K3NbSeTe3 in R3m was studied in PBEsol+DMFT, where its maximum long-time d-shell magnetic moment in the paramagnetic phase equals 0.000 μ_B and its largest instantaneous d-electron local moment equals 1.695 μ_B. Within PBEsol+DMFT, AlCoMn<sub>2</sub> in F-43m, #216 (shear strain of +3% between the [110] and [001] directions) is found to have a maximum long-time d-shell magnetic moment in the paramagnetic phase of 3.158 μ_B and a largest instantaneous d-electron local moment of 3.414 μ_B. Within PBEsol+DMFT, PdNi<sub>2</sub>Si<sub>2</sub> in P4/mbm, #127 is found to have a maximum long-time d-shell magnetic moment in the paramagnetic phase of 0.000 μ_B, a largest instantaneous d-electron local moment of 0.941 μ_B and a quasi-particle mass in units of the bare band mass of 1.079. Within PBEsol+DMFT, ThCr2Si2-type Co<sub>2</sub>LaP<sub>2</sub> (at 6 GPa) is found to have a maximum long-time d-shell magnetic moment in the paramagnetic phase of 0.352 μ_B, a largest instantaneous d-electron local moment of 1.399 μ_B and a quasi-particle mass in units of the bare band mass of 1.590. NbPb<sub>2</sub>O<sub>4</sub> in I4/mmm, #139 was studied in PBEsol+DMFT, where its maximum long-time d-shell magnetic moment in the paramagnetic phase equals 0.153 μ_B, its largest instantaneous d-electron local moment equals 1.407 μ_B and its quasi-particle mass in units of the bare band mass equals 1.075. Within PBEsol+DMFT, PtRhW in Imm2, #44 is found to have a maximum long-time d-shell magnetic moment in the paramagnetic phase of 0.067 μ_B, a largest instantaneous d-electron local moment of 1.253 μ_B and a quasi-particle mass in units of the bare band mass of 1.050. Within PBEsol+DMFT, HgPd<sub>3</sub>O<sub>6</sub> in Cmmm, #65 is found to have a maximum long-time d-shell magnetic moment in the paramagnetic phase of 0.025 μ_B and a largest instantaneous d-electron local moment of 1.128 μ_B. Within PBEsol+DMFT, V<sub>4</sub>Nb<sub>2</sub>N<sub>3</sub> in C2, #5 is found to have a maximum long-time d-shell magnetic moment in the paramagnetic phase of 0.197 μ_B, a largest instantaneous d-electron local moment of 1.828 μ_B and a quasi-particle mass in units of the bare band mass of 1.291. Within PBEsol+DMFT, Ni<sub>2</sub>PtFe in F222, #22 is found to have a maximum long-time d-shell magnetic moment in the paramagnetic phase of 2.619 μ_B and a largest instantaneous d-electron local moment of 2.829 μ_B. Ni<sub>4</sub>Mn<sub>3</sub>Co in P4/mmm, #123 was studied in PBEsol+DMFT (remark: not the ground state), where its maximum long-time d-shell magnetic moment in the paramagnetic phase equals 2.289 μ_B and its largest instantaneous d-electron local moment equals 2.869 μ_B. alpha-Ti (+1.5% equibiaxial strain in (10-10), other strain components zero) was studied in PBEsol+DMFT, where its maximum long-time d-shell magnetic moment in the paramagnetic phase equals 0.148 μ_B, its largest instantaneous d-electron local moment equals 1.680 μ_B and its quasi-particle mass in units of the bare band mass equals 1.217. Within PBEsol+DMFT, Mo<sub>2</sub>TaN in Cmmm, #65 is found to have a maximum long-time d-shell magnetic moment in the paramagnetic phase of 0.086 μ_B, a largest instantaneous d-electron local moment of 1.749 μ_B and a quasi-particle mass in units of the bare band mass of 1.085. Within PBEsol+DMFT, MoSi2-type Ti2Pd in I4/mmm is found to have a maximum long-time d-shell magnetic moment in the paramagnetic phase of 0.074 μ_B, a largest instantaneous d-electron local moment of 1.661 μ_B and a quasi-particle mass in units of the bare band mass of 1.167. Ir<sub>3</sub>Ru in Pm-3m, #221 was studied in PBEsol+DMFT, where its maximum long-time d-shell magnetic moment in the paramagnetic phase equals 0.114 μ_B, its largest instantaneous d-electron local moment equals 1.559 μ_B and its quasi-particle mass in units of the bare band mass equals 1.061. Within PBEsol+DMFT, 1T-PdTe<sub>2</sub> (under uniaxial strain of -2.25% in the [0001] direction) is found to have a maximum long-time d-shell magnetic moment in the paramagnetic phase of 0.030 μ_B, a largest instantaneous d-electron local moment of 0.811 μ_B and a quasi-particle mass in units of the bare band mass of 1.019. Within PBEsol+DMFT, ZnCo<sub>2</sub>Zr in Fm-3m, #225 is found to have a maximum long-time d-shell magnetic moment in the paramagnetic phase of 0.108 μ_B, a largest instantaneous d-electron local moment of 1.396 μ_B and a quasi-particle mass in units of the bare band mass of 1.333. Zn<sub>2</sub>TiGe in C2/m, #12 was studied in PBEsol+DMFT, where its maximum long-time d-shell magnetic moment in the paramagnetic phase equals 0.145 μ_B, its largest instantaneous d-electron local moment equals 1.702 μ_B and its quasi-particle mass in units of the bare band mass equals 1.158. Within PBEsol+DMFT, C49 TiSi<sub>2</sub> in Cmcm, #63 is found to have a maximum long-time d-shell magnetic moment in the paramagnetic phase of 0.039 μ_B, a largest instantaneous d-electron local moment of 1.633 μ_B and a quasi-particle mass in units of the bare band mass of 1.102. Within PBEsol+DMFT, CoSrO<sub>2</sub> in P3<sub>1</sub>21, #152 is found to have a maximum long-time d-shell magnetic moment in the paramagnetic phase of 2.824 μ_B and a largest instantaneous d-electron local moment of 2.857 μ_B. Within PBEsol+DMFT, Fe<sub>2</sub>SrSiP in I4mm, #107 (keeping the CaFe<sub>2</sub>SiP lattice) is found to have a maximum long-time d-shell magnetic moment in the paramagnetic phase of 0.233 μ_B, a largest instantaneous d-electron local moment of 1.654 μ_B and a quasi-particle mass in units of the bare band mass of 1.343. Within PBEsol+DMFT, Ga<sub>2</sub>Ru in Fddd, #70 is found to have a maximum long-time d-shell magnetic moment in the paramagnetic phase of 0.000 μ_B and a largest instantaneous d-electron local moment of 1.460 μ_B. Mo<sub>2</sub>W<sub>3</sub>Ta<sub>2</sub> in R-3m, #166 was studied in PBEsol+DMFT, where its maximum long-time d-shell magnetic moment in the paramagnetic phase equals 0.000 μ_B, its largest instantaneous d-electron local moment equals 1.711 μ_B and its quasi-particle mass in units of the bare band mass equals 1.022. Within PBEsol+DMFT, AlTiRu in I4mm, #107 (shear strain of +4.5% between the [110] and [001] directions) is found to have a maximum long-time d-shell magnetic moment in the paramagnetic phase of 0.298 μ_B, a largest instantaneous d-electron local moment of 1.613 μ_B and a quasi-particle mass in units of the bare band mass of 1.228. Within PBEsol+DMFT, RuB in P6<sub>3</sub>/mmc, #194 is found to have a maximum long-time d-shell magnetic moment in the paramagnetic phase of 0.000 μ_B, a largest instantaneous d-electron local moment of 1.505 μ_B and a quasi-particle mass in units of the bare band mass of 1.143. MnRh in Pm-3m (+2.4% biaxial strain in the (110) plane, other dimensions held) was studied in PBEsol+DMFT, where its maximum long-time d-shell magnetic moment in the paramagnetic phase equals 3.886 μ_B and its largest instantaneous d-electron local moment equals 4.001 μ_B. TiSi<sub>2</sub>C<sub>3</sub> in P3m1, #156 was studied in PBEsol+DMFT, where its maximum long-time d-shell magnetic moment in the paramagnetic phase equals 0.029 μ_B and its largest instantaneous d-electron local moment equals 1.463 μ_B. TiZrSr<sub>2</sub>O<sub>6</sub> in Pm, #6 was studied in PBEsol+DMFT, where its maximum long-time d-shell magnetic moment in the paramagnetic phase equals 0.047 μ_B and its largest instantaneous d-electron local moment equals 1.200 μ_B. Within PBEsol+DMFT, L12 Pd<sub>3</sub>Ti in Pm-3m, #221 is found to have a maximum long-time d-shell magnetic moment in the paramagnetic phase of 0.198 μ_B, a largest instantaneous d-electron local moment of 1.603 μ_B and a quasi-particle mass in units of the bare band mass of 1.218. Within PBEsol+DMFT, Rh<sub>4</sub>ZrMg<sub>3</sub> in P4/mmm, #123 is found to have a maximum long-time d-shell magnetic moment in the paramagnetic phase of 0.044 μ_B, a largest instantaneous d-electron local moment of 1.064 μ_B and a quasi-particle mass in units of the bare band mass of 1.087. GaInCr<sub>2</sub>O<sub>6</sub> in Pm, #6 was studied in PBEsol+DMFT, where its maximum long-time d-shell magnetic moment in the paramagnetic phase equals 2.942 μ_B and its largest instantaneous d-electron local moment equals 3.071 μ_B. Within PBEsol+DMFT, CoTa<sub>4</sub>Si in I422, #97 is found to have a maximum long-time d-shell magnetic moment in the paramagnetic phase of 0.139 μ_B, a largest instantaneous d-electron local moment of 1.468 μ_B and a quasi-particle mass in units of the bare band mass of 1.068. Bi<sub>2</sub>TiHf<sub>3</sub>P<sub>2</sub> in P3m1, #156 was studied in PBEsol+DMFT, where its maximum long-time d-shell magnetic moment in the paramagnetic phase equals 0.081 μ_B, its largest instantaneous d-electron local moment equals 1.645 μ_B and its quasi-particle mass in units of the bare band mass equals 1.058.